DFT results

- hexagonal hafnium diboride [P6/mmm, #191], Ag diffusing interstitially: r2SCAN (remark: not checked against measurements) relative energy of the true interstitial configuration, referenced to the most stable configuration with the atom on a host site 3.79 eV